Simulation summary

DD-r2SCANH run on Ga3AlPAs3 (Pmm2) finished: theoretical Eg^dir = 1.942 eV
HSE06 hybrid DFT run on RbMgBi (P4/nmm) finished: theoretical Eg^dir = 0.923 eV, harmonic mean of the directional hole effective masses = 0.436 mₑ
B1WC run on trigonal Sr₂TeI₂ (P3̄m1), (0001) in-plane biaxial strain of +2%, no out-of-plane cell relaxation finished: theoretical Eg^dir = 4.184 eV
HSE06 hybrid DFT run on orthorhombic AgAlO₂, under uniaxial strain of +3% in the [001] direction finished: theoretical Eg^dir = 2.587 eV
r2SCAN+D3(BJ) run on monoclinic CaN₂Cl₂ (C2/m) finished: theoretical Eg^dir = 6.358 eV
GW (G0W0@PBEsol) run on monoclinic Ag₃AlGa₂O₆ (silver aluminum gallium oxide) (C2/m) finished: theoretical Eg^dir = 2.259 eV
HSE06 hybrid DFT run on CaSnF6 (Fm-3m), at 4 GPa finished: theoretical Eg^dir = 8.400 eV
GGA-PBEsol run on trigonal SnC (tin carbide) (P3m1), (0001)-plane biaxial strain: +2.4% finished: theoretical Eg^dir = 0.549 eV
HSE06 hybrid DFT run on tetragonal BeAg₂SnTe₄ (beryllium silver tin telluride) (I4̄2m), applied [100]–[001] shear of +0.75% (remark: doubtful) finished: theoretical Eg^dir = 0.364 eV
PBE0 run on tetragonal ordered Ge₀.₅Si₀.₅O₂ (I4̄) finished: theoretical Eg^dir = 7.595 eV
RS-DDH run on cubic Rb₂ZrI₆ (rubidium zirconium iodide) (Fm3̄m) finished: theoretical Eg^dir = 3.330 eV
HSEsol+SOC run on cubic Cs₃TeO₄F (P4̄3m), (111)-plane biaxial strain: -1.5% finished: theoretical Eg^dir = 4.961 eV
HSE06 hybrid DFT run on HfPbGe2O8 (Cmmm), on the lattice of HfSnGe2O8 finished: theoretical Eg^dir = 2.975 eV
r2SCANh run on monoclinic Sr₄MgCdP₂As₂ (Pm) finished: theoretical Eg^dir = 1.764 eV
DD-r2SCANH run on tetragonal GaAl₂P₃ (gallium aluminum phosphide) (I4̄m2) finished: theoretical Eg^dir = 2.738 eV
LAK run on tetragonal BeOsSn intermetallic (I4mm) finished: theoretical Eg^dir = 1.404 eV
GW (G0W0@r2SCAN) run on cubic Rb₂LiIrO₆ (rubidium lithium iridium oxide) (Fm3̄m) finished: theoretical Eg^dir = 1.451 eV, median photon energy of the optical transitions = 3.049 eV
evGW0@r2SCAN run on rhombohedral Zr₃N₄ (zirconium nitride) (R3̄m), (0001)-plane biaxial strain: -1.6% finished: theoretical Eg^dir = 1.792 eV [experimental value: unstrained Zr3N4 (cubic Th3P4 type, I-43d): band gap = 1.6 eV (direct; spectroscopy combined with theory, soft X-ray spectroscopy)]
r2SCAN+D4 run on AlGa3O4 (C2) finished: theoretical Eg^dir = 2.943 eV
HSE06 hybrid DFT run on Mg3Te2S (Cc), +0.75% biaxial strain in the (001) plane finished: theoretical Eg^dir = 3.080 eV
HSE06 hybrid DFT run on orthorhombic InNbO₄ (indium niobium oxide) (Pnc2), (001)-plane biaxial strain: -2.4% finished: theoretical Eg^dir = 5.117 eV
GGA-PBEsol run on rhombohedral NaSbF₆ (R3̄) finished: theoretical Eg^dir = 5.119 eV
GGA-PBEsol run on orthorhombic CuAlSTe (I2₁2₁2₁) finished: theoretical Eg^dir = 0.712 eV
HSE06 hybrid DFT run on hexagonal ordered W₀.₇₅Mo₀.₂₅Se₂ (P6̄m2) finished: theoretical Eg^dir = 1.629 eV